First-principles data

| compound | space group | theory | result |
|---|---|---|---|
| B5N3P2 | Cm | BEEF-vdW | density of states within about 0.4 eV of the Fermi energy 0.134 states/eV per atom |
| ZnTiTeO6 | P312 | SevenNet-0 (machine-learned potential) | atomic volume 11.6 Å³ per atom |